Calculated properties

brunogeierite (Fe2GeO4) / r2SCAN+U / magnetization M 0.00 μB/atom
Mg3HgB6O13 (space group Cmm2) / r2SCAN meta-GGA / incompressibility 177 GPa
LiHgCdInS4 (space group P2/m) / HSE06+D3 / E_f -0.72 eV atom⁻¹
V5HTe4 (space group I4/m) / DFT (PBEsol) / incompressibility 67 GPa
pyrochlore Y2Pt2O7 / r2SCAN meta-GGA / average volume per atom 12.0 Å³/atom
NbNi4Cu4InGa6 (space group P-43m) / r2SCAN+rVV10 / shear modulus 40 GPa / Young's modulus of elasticity 110 GPa
Li7Zr4N7 (space group P3m1) / r2SCAN meta-GGA / shear modulus 89 GPa / Young's modulus of elasticity 218 GPa
BeHgGe2As4 (space group I-4) / r2SCAN+rVV10 / E_f -0.08 eV atom⁻¹
NaSnP (space group R3m) / r2SCAN+rVV10 / average volume per atom 25.6 Å³/atom
LaNi4Ru (space group Cmmm) / r2SCAN meta-GGA / calculated bandgap 0.00 eV
Zn16Sn8Si8BiP31 (space group P1) / r2SCANh / average volume per atom 20.9 Å³/atom
Zn2Sn3Ta2O13 (space group P-1) / r2SCAN meta-GGA / density 7.47 g/cc / decomposition energy (negative if stable) 54 meV/atom / E_coh 5.49 eV atom⁻¹
K3SbO (space group P3m1) / HSE06 hybrid DFT / calculated bandgap 1.44 eV
Li2MgSiTe3Se (space group Pc) / HSE06 hybrid DFT / calculated bandgap 2.54 eV
FeCoP (space group Pnma) / r2SCAN meta-GGA / E_f -0.43 eV atom⁻¹
Ni15CuSb4 (space group P4/mmm) / r2SCAN meta-GGA / shear modulus 80 GPa / Young's modulus of elasticity 210 GPa
Ni6Cd2TlSn2 (space group P-3m1) / r2SCAN meta-GGA / E_f -0.06 eV atom⁻¹
sodalite-type ZnSe / r2SCAN+rVV10 / calculated bandgap 1.75 eV; vs experiment: ZnSe (F-43m): band gap = 2.67 eV (300 K, direct)
UZnAsN (space group R-3m) / HSE06 hybrid DFT / calculated Eg (direct) 0.76 eV
YMoN2 (space group Pnma) / r2SCAN meta-GGA / E_f -1.31 eV atom⁻¹
La3Cu3Sb4 (space group I-43d) / r2SCAN meta-GGA / density 7.52 g/cc / decomposition energy (negative if stable) -5 meV/atom / E_coh 4.32 eV atom⁻¹
rock salt CaO / r2SCAN meta-GGA / self-trapped hole (STH) binding energy 0.18 eV / self-trapped hole level depth 1.09 eV
Na2LuScO4 (space group C2/m) / r2SCAN+rVV10 / density 5.60 g/cc / E_coh 5.92 eV atom⁻¹
K2SiAs2 (space group Ibam) / r2SCAN+rVV10 / average volume per atom 29.0 Å³/atom